According to DFT (r2SCAN), a complex of Al-site Si and Al-site Zr in wurtzite AlN (charge 0, C1 symmetry, local vibrational mode: the only one, mainly a stretch of N-Si) (remark: may lie within the host's longitudinal optical band) has a mode kinetic energy fraction on N at 1.70 Å from the defect's Si of 0.66 and a fraction of the mode's kinetic energy localized on the defect's Si atom of 0.19.
According to DFT (r2SCAN), a complex of a C antisite on the Si site and a C antisite on the Si site in 4H-SiC in P63mc (4H polytype, charge +1, C1 symmetry, local vibrational mode: the 4th highest of 5, in a phonon gap) has a proportion of the vibrational mode's kinetic energy localised on one carbon atom 1.69 Å from the defect's carbon of 0.24, a proportion of the vibrational mode's kinetic energy localised on one carbon atom 1.67 Å from the defect's carbon of 0.20, a proportion of the vibrational mode's kinetic energy localised on one carbon atom 1.68 Å from the defect's carbon of 0.15 and a mode kinetic-energy fraction on the defect's C with the larger nearest C-C separation of 0.14.
According to DFT (r2SCAN), a complex of In-site Mg and a P antisite on the In site in cubic InP in F-43m (charge 0, C1 symmetry, local vibrational mode: the 10th highest of 12 found about its light atoms, in a phonon gap) (remark: further local modes may be missing) has a fraction of the mode's kinetic energy localized on the defect's Mg atom of 0.22, a proportion of the vibrational mode's kinetic energy localised on one phosphorus atom 2.25 Å from the defect's phosphorus of 0.12, a mode KE fraction on one P (2.51 Å from defect Mg) of 0.09, a fraction of the mode's kinetic energy localized on the defect's P atom of 0.08, a fraction of the mode's kinetic energy on a nearby In atom (largest contribution among 3 such atoms) of 0.07 and a modal KE fraction (nearby In, 2nd highest value of 3) of 0.07.
At the DFT (r2SCAN) level, C on S's site next to Re on Mo's site in 2H-MoS2 in P63/mmc (2H polytype, at the measured lattice, charge -1, Cs symmetry, local vibrational mode: the 3rd highest of 3) shows a fraction of the mode's kinetic energy localized on the defect's C atom of 0.90, a greater of the fractional contributions to the mode kinetic energy from the 2 Mo neighbours 2.05 Å away from the C of the defect of 0.02, a fraction of the mode's kinetic energy on a Mo atom 2.05 Å from the defect's C atom (smaller fraction of 2 such atoms) of 0.02 and a polar angle θ of the displacement relative to c (defect C) of 34 °.
According to DFT (r2SCAN), P on N's site next to P on N's site in wurtzite GaN in P63mc (charge +2, Cs symmetry, local vibrational mode: the highest of 4, mainly a stretch of Ga-P, in a phonon gap) has a fraction of the mode's kinetic energy localized on the defect's P atom of 0.42, a proportion of the vibrational mode's kinetic energy localised on one phosphorus atom 2.33 Å from the defect's phosphorus of 0.31, a mode KE fraction on one Ga (2.25 Å from defect P) of 0.16 and a polar angle θ of the displacement relative to c (defect P) of 64 °.
According to DFT (r2SCAN), Si on Hf's site next to interstitial O in HfO2 in Pca21 (charge -2, at a 3-fold site of O, C1 symmetry, local vibrational mode: the 2nd highest of 3 found about its light atoms, mostly of atoms other than the defect's Si and O) (remark: may lie within the host's longitudinal optical band) has a mode KE fraction on one nearby O of 0.36, a modal KE fraction (O neighbor, 2.44 Å from defect O) of 0.31, a mode kinetic energy fraction on O at 1.68 Å from the defect's Si of 0.06, a fraction of the mode's kinetic energy localized on the defect's Si atom of 0.04 and a fraction of the mode's kinetic energy localized on the defect's O atom of 0.03.
At the DFT (r2SCAN) level, Mg on Ga's site next to Si on Ga's site in zinc-blende GaAs in F-43m (charge 0, Cs symmetry, local vibrational mode: the 2nd highest of 6) shows a fraction of the mode's kinetic energy localized on the defect's Si atom of 0.81, a mode kinetic energy fraction on As at 2.38 Å from the defect's Si of 0.08, a fraction of the mode's kinetic energy on an As atom 2.41 Å from the defect's Si (larger fraction of 2 such atoms) of 0.04, a proportion of the vibrational mode's kinetic energy carried by an As neighbour 2.41 Å away from the Si of the defect (lesser share of 2 such neighbours) of 0.03 and an angle between ⟨100⟩ and the displacement of the defect Si atom of 18 °.
At the DFT (r2SCAN) level, a complex of Sc-site Mg and O-site N in cubic Sc2O3 (charge +1, C1 symmetry, local vibrational mode: the only one, mainly a stretch of O-N) shows a fraction of the mode's kinetic energy localized on the defect's N atom of 0.55, a mode kinetic energy fraction on O at 1.41 Å from the defect's N of 0.44 and an angle between ⟨110⟩ and the displacement of the defect N atom of 8 °.
At the DFT (r2SCAN) level, a complex of C on a lattice site and the vacancy in Ge-I (at the measured lattice, charge -3, C3v symmetry, local vibrational mode: the only one, 2-fold degenerate) shows a fraction of the mode's kinetic energy localized on the defect's C atom of 0.93, a squared amplitude of the normalized mass-weighted eigenvector on a Ge atom 1.98 Å from the defect C, largest of 3 such values of 0.02, a kinetic energy fraction of the mode localized on the 2nd largest contributor of the 3 Ge neighbors at 1.98 Å from the defect C of 0.02 and a fraction of the mode's kinetic energy on a Ge atom 1.98 Å from the defect's C atom (3rd largest fraction among 3 such atoms) of 0.02.
At the DFT (r2SCAN) level, a complex of La-site Hf and a native O interstitial in A-type La2O3 (charge +1, at a 6-fold site of O, C1 symmetry, local vibrational mode: the only one found about its light atoms, mainly a stretch of O-O) shows a fraction of the mode's kinetic energy localized on the defect's O atom of 0.52, a modal KE fraction (O neighbor, 1.46 Å from defect O) of 0.48 and a polar angle θ of the displacement relative to c (defect O) of 54 °.
At the DFT (r2SCAN) level, a complex of Y-site Hf and Y-site Si in cubic Y2O3 (charge 0, C1 symmetry, local vibrational mode: the 3rd highest of 3) shows a mode kinetic energy fraction on O at 1.71 Å from the defect's Si of 0.40, a fraction of the mode's kinetic energy on an O atom 1.70 Å from the defect's Si (larger fraction of 2 such atoms) of 0.24, a fraction of the mode's kinetic energy localized on the defect's Si atom of 0.21, a proportion of the vibrational mode's kinetic energy carried by an O neighbour 1.70 Å away from the Si of the defect (lesser share of 2 such neighbours) of 0.06 and an angle between ⟨110⟩ and the displacement of the defect Si atom of 20 °.
According to DFT (r2SCAN), Si on Ge's site next to Si on Ge's site in alpha-quartz GeO2 in P3121 (charge 0, C1 symmetry, local vibrational mode: the 6th highest of 16) (remark: may lie within the host's longitudinal optical band) has a weight in the mode's kinetic energy distribution (KED) of a single O at 1.63 Å from the defect Si, 4th highest of 4 such atoms of 0.05.
According to DFT (r2SCAN), a complex of Se-site P and W-site Ta in 2H-WSe2 (2H polytype, at the measured lattice, charge 0, Cs symmetry, local vibrational mode: the 3rd highest of 3, mainly a stretch of Ta-P) has a fraction of the mode's kinetic energy localized on the defect's P atom of 0.84, a mode KE fraction on one Ta (2.42 Å from defect P) of 0.09, a mode KE fraction on one W (2.38 Å from defect P) of 0.03 and a polar angle θ of the displacement relative to c (defect P) of 33 °.
According to DFT (r2SCAN), B on Mg's site next to B on Mg's site in MgO in Fm-3m (charge -1, C2v symmetry, local vibrational mode: the 4th highest of 5, shared by the defect's B and B) has a KE(B)/KE(mode) for one of the defect's two B atoms of 0.33, a fraction of the mode's kinetic energy on the other of the two defect B atoms of 0.31, a fraction of the mode's kinetic energy on an O atom 1.51 Å from the defect's B (larger fraction of 2 such atoms) of 0.10, a proportion of the vibrational mode's kinetic energy carried by an O neighbour 1.51 Å away from the B of the defect (lesser share of 2 such neighbours) of 0.10, a fraction of the mode's kinetic energy on an O atom 1.45 Å from the defect's B (larger fraction of 2 such atoms) of 0.02 and a proportion of the vibrational mode's kinetic energy carried by an O neighbour 1.45 Å away from the B of the defect (lesser share of 2 such neighbours) of 0.02.
At the DFT (r2SCAN) level, a complex of Zn-site Ag and Zn-site Al in wurtzite ZnO (charge +1, C1 symmetry, local vibrational mode: the highest of 8, mainly a stretch of O-Al) shows a mode kinetic energy fraction on O at 1.75 Å from the defect's Al of 0.61, a fraction of the mode's kinetic energy localized on the defect's Al atom of 0.36 and a polar angle θ of the displacement relative to c (defect Al) of 69 °.
At the DFT (r2SCAN) level, a complex of In-site Mo and a native O interstitial in bixbyite In2O3 in Ia-3 (charge +1, C1 symmetry, local vibrational mode: the 3rd highest of 6, mostly of atoms other than the defect's O) shows a modal KE fraction (O neighbor, 2.58 Å from defect O) of 0.26, a modal KE fraction (O neighbor, 2.31 Å from defect O) of 0.23, a modal KE fraction (O neighbor, 2.50 Å from defect O) of 0.16, a fraction of the mode's kinetic energy localized on the defect's O atom of 0.05, a mode KE fraction on one Mo (1.79 Å from defect O) of 0.03 and a modal KE fraction (O neighbor, 2.40 Å from defect O) of 0.02.
According to DFT (r2SCAN), a complex of Al-site Hf and the H interstitial in θ-Al2O3 (charge 0, Cs symmetry, local vibrational mode: the 2nd highest of 3) has a fraction of the mode's kinetic energy localized on the defect's H atom of 0.95 and a mode kinetic energy fraction on O at 2.18 Å from the defect's H of 0.03.
According to DFT (r2SCAN), interstitial H next to interstitial H in zinc-blende ZnS in F-43m (charge 0, D2d symmetry, local vibrational mode: the 2nd highest of 4, mainly a rattling of the whole H2 molecule, 2-fold degenerate) has a KE(H)/KE(mode) for one of the defect's two H atoms of 0.49 and a fraction of the mode's kinetic energy on the other of the two defect H atoms of 0.48.